Computed values

* clean Si(111)-2×2 with adatoms, band of the Si-Si stretch of SiH2 bonded to C and Si (mixed with the motion of the slab's own bonds; one mode per cell) at the reacting site after the step SiH3CH3(g) → SiH2CH3* + H* (at an adatom and the nearest rest atom (bare Si and bare Si)), slab model with a cell area of 1.5 nm²: r2SCAN+rVV10 (remark: the product may have lower forms) harmonic wavenumber 449 cm-1, harmonic wavenumber with D in place of H 439 cm-1
* (101) facet of SiO2 (α-cristobalite) terminated by NH2 at an areal density of 4.9 nm⁻², band of the rock of NH2 bonded to Si (mixed with the Si-N stretch of NH2 bonded to Si; motion of the slab's own bonds; 8 modes per cell) at the reacting site before the step N-H* + HfCl4 → N-HfCl3* + HCl, slab model with a cell area of 1.6 nm²: r2SCAN+rVV10 (remark: such values missed their lab check in r2SCAN+rVV10; one of several forms of this termination) harmonic wavenumber (intensity-weighted mean) 910 cm-1, harmonic wavenumber with D in place of H 757 cm-1
* β-Si3N4(0001) surface terminated with 6.0 NH2 and 6.0 NH per nm², gain peak (mostly the N-H stretch of hydrogen-bonded NH2 bonded to Hf and Si) in the infrared difference spectrum (after less before, reacting groups only, field normal to the surface, 20 cm-1 line width) of the step N-H* + Hf(OMe)4 → N-Hf(OMe)3* + MeOH, slab model with a cell area of 1.5 nm²: r2SCAN+rVV10 (remark: such values missed their lab check in r2SCAN+rVV10; the product may have lower forms) harmonic wavenumber 3334 cm-1